First-principles data

compound; symmetry; method; distance to the next valence band [eV]
rhombohedral Rb4MgF6; R-3c; DFT-r2SCAN; 0.00
monoclinic LaBiO4; P21/c; DFT-r2SCAN; 0.00
C14H13N3O4S; P-1; r²SCAN+rVV10; 0.09
rhombohedral Na3Ho3HfS8; R-3m; DFT-r2SCAN; 0.00
rhombohedral CsCuF6; R-3m; DFT-r2SCAN; 0.12
rhombohedral ordered MgTe0.5Se0.5; R3m; r²SCAN+rVV10; 0.00
orthorhombic ordered GeSe0.75S0.25; Pmn21; DFT-r2SCAN; 0.00
orthorhombic barium hexafluorostannate; Cmme; DFT-r2SCAN; 0.00
monoclinic Rb2Ca2USe6; C2/m; r²SCAN+rVV10; 0.14
orthorhombic Cs3Au2Br; Immm; DFT-r2SCAN; 0.10
orthorhombic BaSr2SnO5; Immm; DFT-r2SCAN; 0.13
Lu6Ge4O17; P2/c; DFT-r2SCAN; 0.24
Cs3Ag3Ta2S8; C2; r²SCAN+rVV10; 0.12
C21H15NO3; P-1; r²SCAN+rVV10; 0.03
Li3NdY2Se6; C2/m; DFT-r2SCAN; 0.08
tetragonal actinium oxybromide; P4/nmm; DFT-r2SCAN; 0.00
tetragonal barium disulfide; I4/mcm; r²SCAN+rVV10; 0.84
monoclinic Cs4As2S5; Cm; r²SCAN+rVV10; 0.16
orthorhombic H3PO3; Pna21; r²SCAN+rVV10; 0.00
monoclinic Na2MgZrS4; P2/m; DFT-r2SCAN; 0.00
Rb3TiOF5; I4mm; DFT-r2SCAN; 0.00
rhombohedral K4ZnU3N8; R-3m; DFT-r2SCAN; 0.30
triclinic TlPTeO5; P-1; DFT-r2SCAN; 0.26
orthorhombic Sc2O2Se; Fddd; DFT-r2SCAN; 0.21
monoclinic NaSnVO5; C2/c; DFT-r2SCAN; 0.32
orthorhombic Ca2HgAsP; Cmc21; DFT-r2SCAN; 0.12
Cs2HgZn2Se4; C2/m; r²SCAN+rVV10; 0.73
monoclinic Li2Sn3Br8; C2/m; r²SCAN+rVV10; 0.00
triclinic C8H12CdCl2N6O6; P-1; r²SCAN+rVV10; 0.00
cubic NaLi2Bi; Fm-3m; DFT-r2SCAN; 0.00
KRaBiTeO6; P4/nmm; DFT-r2SCAN; 0.00
cubic Tl3TeF; Pm-3m; r²SCAN+rVV10; 1.29